DFT results

compound; space group; method; V/N [Å³ per atom]
Al4B4N4As3P; P-6m2; r2SCAN+D3(BJ)-ATM; 15.6